Calculated properties

According to PBEsol, the band of the O-H stretch of weakly hydrogen-bonded OH bonded to Si (one mode per cell) at the reacting site before the step Ge-O-H* + Hf(NMe2)4 → Ge-O-Hf(NMe2)3* + HNMe2 (earlier: GeCl4 binds at O-H and loses Cl as HCl, then H2O replaces the grafted group's Cl with OH, releasing HCl (three times)) on α-cristobalite SiO2(101) slab bearing 4.9 single silanols (≡Si-OH) per square nanometer of surface (1.6 nm² supercell) (remark: not checked against measurements) has an IR intensity per cell with the field normal to the surface of 2.5 km/mol.